Calculated properties

According to GGA-PBE, neutral O at an interstitial site in rock-salt zirconium monoarsenide (32-atom cell) has a density of states within about 0.4 eV of the Fermi level of 0.544 states/eV per atom.
At the LAK level, zirconium sulfocarbide MAX phase shows a density of states within about 0.4 eV of the Fermi level of 0.219 states/eV per atom.
According to GGA-PBEsol, monoclinic Ge8SnSi [Cm] has a density of states within about 0.4 eV of the Fermi level of 0.051 states/eV per atom, a highest zone-centre vibration of the computed cell of 373.9 cm⁻¹ and an energy of mixing from Ge4Si and Ge4Sn in the Imm2 structure of 4.778 meV/atom.
According to r²SCAN, a Mn atom occupying a Ni lattice site in cubic NiCu3 [Fm-3m] (1 in 8) has a density of states within about 0.4 eV of the Fermi level of 0.462 states/eV per atom, a spin polarisation near the Fermi level of -7.98 %, a net spin moment of the cell of 4.397 μB and a largest spin moment on one atom of 3.849 μB.
According to GGA-PBEsol, N substituting for O (site 3 of 5) in Nb3HfO8 [Immm] (1 in 16) has a density of states within about 0.4 eV of the Fermi level of 0.232 states/eV per atom.
At the LAK level, tetragonal In2SbBi [P4mm] shows a density of states within about 0.4 eV of the Fermi level of 0.258 states/eV per atom.
According to GFN1-xTB (tight binding), Si13C3 [Pm] has a density of states within about 0.4 eV of the Fermi level of 0.099 states/eV per atom.
According to r²SCAN, a Sb atom occupying a Ge lattice site (10-fold site) in α-molybdenum digermanide (12.5% Sb) has a density of states within about 0.4 eV of the Fermi level of 0.194 states/eV per atom.